Simulation summary

| formula | symmetry | case | method | remark | result |
|---|---|---|---|---|---|
| Hf$_{4}$Zr$_{2}$CO$_{2}$ | #12 | - | vdW-DF2 | - | formation energy -1.44 eV per atom |
| WRu3SiGe | I4/mmm | - | rev-vdW-DF2 | - | density of states within about 0.4 eV of the Fermi level 0.473 states/eV per atom |
| Mn$_{3}$Ir | #221 | (111) surface plane, 8.2 Å film | rev-vdW-DF2 | doubtful | density of states within about 0.2 eV of the Fermi level 1.274 states/eV per atom; spin polarisation near the Fermi level -1.68 % |
| AgCu$_{2}$TiS$_{4}$ | #121 | Sb$_{\mathrm{S}}$, 1 in 16 | r2SCAN+rVV10+SOC | doubtful: it includes the strain energy of another functional's geometry | substitution energy 1.65 eV |
| Mg$_{2}$Zn$_{4}$S$_{5}$Se | #1 | - | hybrid DFT (HSE06) | - | theoretical band gap 3.54 eV |
| LiO$_{8}$ | #2 | K$_{\mathrm{Li}}$, 1 in 4 | rVV10 | doubtful: the average over energy may be far from the value at the Fermi level itself, and can even change the other way | density of states within about 0.4 eV of the Fermi level 0.336 states/eV per atom |
| Sb$_{2}$STe$_{2}$ | #2 | S$_{\mathrm{Sb}}^{×}$ (next to 2 S and 4 Te), 30-atom cell, from the pure elements | rev-vdW-DF2 | - | formation energy 0.98 eV |
| SrCu$_{2}$SiS$_{4}$ | #121 | (100) surface plane, 6.1 Å film | PET-OMAD-S (machine-learned potential) | - | surface energy 0.35 J/m² |
| YScN$_{2}$ | #160 | v$_{\mathrm{Sc}}^{×}$ (site 2 of 4), 48-atom cell, from the pure elements | DFT-LDA | doubtful: it includes the strain energy of another functional's geometry | formation energy 9.84 eV |
| ScAgGe | P-6m2 | (11-20) surface, 10.8 Å film | DFT (r2SCAN) | - | work function 4.26 eV |
| FeGa$_{5}$ | #140 | - | OFR2 | - | density of states within about 0.4 eV of the Fermi level 0.535 states/eV per atom; spin polarisation near the Fermi level -33.00 %; largest spin moment on one atom 1.086 μB |
| manganese disulphide | #186 | two-dimensional (2D) nanosheet, 1 layer | r2SCAN+rVV10 | - | electron affinity 5.42 eV |
| TlHCl$_{2}$ | #11 | - | r2SCAN+rVV10 | - | theoretical smallest direct gap 3.837 eV |
| Ca$_{5}$MgTe$_{5}$S | #8 | - | DFT (PBEsol) | - | formation energy -1.57 eV per atom |
| Sr$_{3}$Zn$_{2}$Sn$_{2}$ | #71 | Sn$_{\mathrm{i}}^{×}$, 35-atom cell, from the pure elements | optB86b-vdW | doubtful: it includes the strain energy of another functional's geometry | formation energy 0.19 eV |
| Mo2Co3NiSi6 | Pm | - | SCAN+rVV10 | - | density of states within about 0.4 eV of the Fermi level 0.433 states/eV per atom |
| TiNb5C3 | R3 | neutral Nb vacancy (site 3 of 3), 36-atom cell, from the pure elements | r2SCAN+D3(BJ)+SOC | doubtful: it includes the strain energy of another functional's geometry | formation energy 5.41 eV |
| CdHg$_{5}$Se$_{2}$Te$_{4}$ | #8 | v$_{\mathrm{Se}}^{×}$ (next to 4 Hg), 36-atom cell, from the pure elements | DFT (r2SCAN) | doubtful: it includes the strain energy of another functional's geometry | formation energy 1.14 eV |
| Au$_{8}$Cu$_{3}$ | #12 | - | DFT (r2SCAN) | - | lattice constant a 9.217 Å; lattice constant b 3.771 Å; lattice constant c 10.57 Å |
| W$_{3}$Mo$_{4}$ | #12 | - | EAM (force field) | without LO-TO splitting | highest zone-center phonon 268 cm⁻¹ |
| Co$_{3}$Pd$_{2}$ | #194 | In$_{\mathrm{Pd}}$, 25% In | DFT (r2SCAN) | doubtful | lattice constant c 21.08 Å |
| ordered Cd$_{0.875}$Zn$_{0.125}$S | #38 | Ga$_{\mathrm{Cd}}$ (site 2 of 5), 1 in 14 | DFT (r2SCAN) | - | lattice constant a 4.106 Å; lattice constant b 8.227 Å; lattice constant c 23.19 Å; mean distance from the doped site to its 4 nearest neighbours 2.355 Å; change in volume per atom -0.381 % |
| Y$_{8}$As$_{4}$PSe$_{3}$ | #166 | As$_{\mathrm{Se}}^{×}$, 32-atom cell, from the pure elements | hybrid DFT (HSE06) | doubtful: it includes the strain energy of another functional's geometry | formation energy 0.46 eV |
| Ti$_{2}$Nb$_{2}$CN$_{3}$ | #12 | (010) surface plane, 7.6 Å film | DFT (r2SCAN) | - | mean distance to the nearest neighbour 2.047 Å; distance between the film's outermost nuclei 6.212 Å; shortest distance between two atoms 1.948 Å |
| bismuth cobaltate | #62 | - | DFT (r2SCAN) | - | theoretical smallest direct gap 0.565 eV |
| HfIrCoIn | #216 | (110) surface plane, 9.0 Å film | DFT (r2SCAN) | doubtful | work function 4.21 eV |
| YCu2As2 | P-3m1 | - | DFT (PBEsol) | - | density of states within about 0.4 eV of the Fermi level 0.433 states/eV per atom |
| Bi$_{3}$InSb$_{2}$Te$_{9}$ | - | v$_{\mathrm{Te}}^{×}$ (site 2 of 9) in a sheet, 30-atom cell | DFT-LDA | doubtful | ionization energy 4.79 eV |
| AgCu$_{3}$ | - | (110) thin film, about 8 Å thick ({100} on the underlying cubic axes), with Pt for the outermost Ag | hybrid DFT (HSE06) | - | theoretical band gap 0.00 eV |
| Sc$_{4}$RuCu$_{2}$Ga | #166 | - | PET-OMAD-S (machine-learned potential) | - | lowest optical phonon at the zone centre (negative if imaginary) 84.34 cm⁻¹ |
| zincblende cadmium(II) selenide | #216 | Zr$_{\mathrm{Cd}}$, 1 in 16 | DFT (PBEsol) | doubtful: the moment doesn't fit the electron count, so bands are partly filled on this k-mesh | net spin moment of the cell 1.037 μB; largest spin moment on one atom 0.534 μB |
| Y$_{5}$ScN$_{6}$ | #12 | - | r2SCAN+rVV10 | - | hole mass (harmonic mean over directions) 0.382 m_e |